When tetragonal Ni2CoSi3 (P4/mmm, #123) is calculated with PBEsol, the DOS near E_F (about ±0.4 eV) is 0.467 states/eV per atom.

When substitutional mercury on the gold site (HgAu) (site 3 of 4) in tetragonal In2CuAu9 (P4/mmm, #123) (1 of 18 replaced) is calculated with r2SCAN, the DOS near E_F (about ±0.4 eV) is 0.306 states/eV per atom.

We ran r2SCAN on a neutral tungsten monovacancy (VW) in tetragonal Mo2WTiSi8 (P4/mmm, #123) (48 atoms per supercell) and found that its DOS near E_F (about ±0.4 eV) is 0.249 states/eV per atom.

We ran PBEsol on substitutional mercury on the gallium site (HgGa) in cubic GaPdCoTi (F-43m, #216) (1 of 8 replaced) (remark: doubtful) and found that its DOS near E_F (about ±0.4 eV) is 0.754 states/eV per atom, its largest local spin magnetic moment μ_spin is 0.881 μ_B and its spin polarization near the Fermi level is -1.68 %.

We ran LDA on a neutral Ag-on-Cu antisite in AgCuS6 (P-1) (32-atom cell) and found that its DOS near E_F (about ±0.4 eV) is 0.294 states/eV per atom.

When tetragonal Sn4Ni2PtPd (P4mm, #99) is calculated with PBEsol, the DOS near E_F (about ±0.4 eV) is 0.376 states/eV per atom and the mixing enthalpy with respect to P4mm PdNiSn2 and P4mm PtNiSn2 is 0.120 meV atom⁻¹.

When substitutional antimony on the arsenic site (SbAs) in hexagonal Hf4C2AsS (P-6m2, #187) (1 of 4 replaced) is calculated with r2SCAN, the DOS near E_F (about ±0.4 eV) is 0.312 states/eV per atom.

When Ta6Ga5 (P63/mmc) is calculated with optPBE-vdW, the DOS near E_F (about ±0.4 eV) is 0.444 states/eV per atom.

When orthorhombic Pt5Rh6Ta (Cmmm, #65) is calculated with BEEF-vdW, the DOS near E_F (about ±0.4 eV) is 1.161 states/eV per atom.

When neutral antisite selenium on the sulfur sublattice (SeS) (next to 1 Mo and 2 Ta) in orthorhombic MoTaS2Se2 (Pmc2_1, #26) (24 atoms per supercell) is calculated with rVV10, the DOS near E_F (about ±0.4 eV) is 0.526 states/eV per atom.

When substitutional silicon on the arsenic site (SiAs) in tetragonal Ag4BaAs2 (P4_2/mnm, #136) (1 of 8 replaced) is calculated with HSE06, the DOS near E_F (about ±0.4 eV) is 0.191 states/eV per atom.

When monoclinic GaNb5Sb2 (C2/c, #15) is calculated with HSE06, the DOS near E_F (about ±0.4 eV) is 0.407 states/eV per atom.